DFT results

[scalar-relativistic r²SCAN] Mn–Au pair (neutral atoms, isolated), lowest-lying state found, central collision (b = 0), energy in the centre-of-mass frame (remark: not checked against measurements): minimum interatomic separation R_min in a collision at 1 eV = 1.849 angstrom, minimum interatomic separation R_min in a collision at 3 eV = 1.764 angstrom, minimum interatomic separation R_min in a collision at 10 eV = 1.596 angstrom, minimum interatomic separation R_min in a collision at 30 eV = 1.371 angstrom, minimum interatomic separation R_min in a collision at 100 eV = 1.097 angstrom, minimum interatomic separation R_min in a collision at 300 eV = 0.868 angstrom
[LAK ΔSCF on r²SCAN geometries] amorphous multicomponent oxide with In, Ga and Zn cations in a mole ratio of 1:3:6, Ga atom (neighbours O at 1.79, 1.79, 1.85 and 1.93 Å; nearest metal Zn at 2.84 Å), no defects, quench #2 (remark: not checked against measurements; a learned potential made the glass): EB(Ga 2p) − ⟨EB(Ga 2p, defect-free film)⟩ = 0.03 eV
[scalar-relativistic r²SCAN] Ne–Zr pair (neutral atoms, isolated), unrestricted formalism, lowest electronic state obtained: ⟨S**2⟩ at r = 0.5 Å = 0.00, ⟨S**2⟩ at r = 0.6 Å = 0.00, ⟨S**2⟩ at r = 0.7 Å = 2.00, ⟨S**2⟩ at r = 0.8 Å = 2.00, ⟨S**2⟩ at r = 0.9 Å = 2.16, ⟨S**2⟩ at r = 1 Å = 2.10
[RPBE//rev-vdW-DF2] Ni(acac)2 adsorbed on Al/Ni-terminated NiAl(110) precovered with 21.9 Ni per nm², 1.64 nm² cell, acac: acetylacetonate (remark: the same calculation in rev-vdW-DF2 missed its lab check on clean surfaces; the program warned about an electronic state): adsorption energy E_ads (negative = bound) = -0.34 eV
[ωB97X-D3(BJ)] gaseous SeCl(SH)⁻, doublet, anion of: chloro(sulfanyl)selenium: ZPE = 0.268 eV
[HSE06 on r²SCAN geometries] low-density amorphous InGaZnO4 (4.75 g/cm³), O atom (bonded to 3 In at 2.03 to 2.15 Å), no defects, quench #6 (remark: such values missed their lab check; a learned potential made the glass): ¹⁷O quadrupole coupling constant (C_Q) = 6.20 MHz
[DD-r²SCAN] 4H-silicon carbide (No. 186), silicon self-interstitial, spin-polarized, total moment 0 μB at charge state +4 and 1 μB at charge state +3, not the lowest-energy structure but a metastable one at charge state +3 (remark: one charge is never the lowest (negative U); an unsure charge correction; from an extrapolated curve; such barriers missed their lab check, and real ones can be far lower): classical thermal barrier for electron capture from the 1D configuration-coordinate model, starting charge state +4 = 2.00 eV
[r²SCAN+rVV10] HfI4 on hydroxylated anatase TiO2(001) with 4.7 terminal OH per nm², coverage 0.78 × 10¹⁴ cm⁻², molecular state (remark: the real surface's reconstruction is left out): adsorbate charge state from Bader charge analysis (net charge, electron gain negative) = 0.10 e, vacuum-level change caused by the adsorbate = 0.30 eV
[CCSD(T)//ωB97X-D3(BJ)] the gas-phase dissociative electron attachment e⁻ + CoF(OH) → CoF⁻ + OH (remark: not checked against measurements): thermochemical threshold at 0 K = 2.84 eV
[r²SCAN] B-for-Si substitution at the fluorite CoSi2 Σ3 (112)[1-10] STGB, solute concentration at the boundary of 1 atom/1.04 nm² (remark: not checked against measurements; may not be fully relaxed; the fracture surfaces are metastable): ΔW_sep per solute atom (Rice-Wang), solute at the most stable site of either fracture surface, negative for embrittlement = -0.44 eV, change in work of separation per unit area (solute at its most stable site on either fracture surface) = -0.07 J/m^2, energy to transfer the solute from a substitutional site in bulk CoSi2 to its most stable site on either fracture surface = -1.38 eV
[r²SCAN+rVV10] Li/P co-substituted wurtzite GaN with cation-site fractions of 8.33% Li and 8.33% P, fully relaxed, single Ga40Li4P4N48 SQS: mean Born effective charge of N, ⊥ c = -2.61 e, mean BEC of N along c = -2.69 e
[transition-state theory on rev-vdW-DF2] a single Al adatom on bare TiN(111), ending in Ti (remark: the same calculation in r2SCAN+rVV10 missed its lab check on barriers; the program warned about an electronic state): hop frequency per pathway in the easiest direction at 25 °C = 3.9e+09 s⁻¹, hop frequency per pathway in the easiest direction at 100 °C = 1.6e+10 s⁻¹, hop frequency per pathway in the easiest direction at 250 °C = 7.7e+10 s⁻¹, hop frequency per pathway in the easiest direction at 400 °C = 1.9e+11 s⁻¹